At the r²SCAN level, orthorhombic EuCr₂B₆ (Immm) shows a largest atomic moment of 6.56 μB, a magnetisation of 0.00 T and a size of the spin polarisation at Fermi level of 0.0 %.
At the PBE level, monoclinic LiCuMnS₂ (P2/m) shows a volume of 16.2 Å³ per atom.